Calculated properties

compound	space group	theory	result
C2H6Cd3I6N2O2	Pnnm	r2SCAN+rVV10	N 2p PDOS per atom integrated over occupied states 4.1; band center ε_2p − E_VBM of occupied N states -6.30 eV; H 1s PDOS per atom integrated over occupied states 0.6; band center ε_1s − E_VBM of occupied H states -7.86 eV; I 5p PDOS per atom integrated over occupied states 5.6; band center ε_5p − E_VBM of occupied I states -1.50 eV
Pd2CaP2	I4/mmm	DFT (r2SCAN)	mean Bader effective charge QB of Ca 1.43 e; mean Bader effective charge QB of Pd -0.25 e; mean Bader effective charge QB of P -0.47 e
VSr2S4	P21/m	r2SCAN+rVV10	CBM effective mass 12.00 m₀
RbEuZrF7	Cmcm	DFT (r2SCAN)	E_form -3.90 eV per atom
Sr5Ag2Ga2	Cmce	DFT (r2SCAN)	Sr 4d PDOS at EF (states/eV/Sr atom) 0.79; Ag 4d PDOS at EF (states/eV/Ag atom) 0.020; Ga 4s PDOS at EF (states/eV/Ga atom) 0.032; Ga 4p PDOS at EF (states/eV/Ga atom) 0.87
Ta4Nb5Rh2	C2/m	DFT (r2SCAN)	interband ε2 at 0.5 eV 125; interband ε2 at 0.75 eV 90; interband ε2 at 1 eV 65; interband ε2 at 1.25 eV 51; interband ε2 at 1.5 eV 40; interband ε2 at 2 eV 29
PtIrSi4	I41/amd	DFT (r2SCAN)	N(EF) including spin-orbit coupling 0.20 per eV per atom; cohesive energy with SOC 5.55 eV per atom
Cs2TeI4Br2	I4/mmm	r2SCAN+rVV10	valence-band hole effective mass within the ab plane 0.76 m₀; m*h,∥c 32 m₀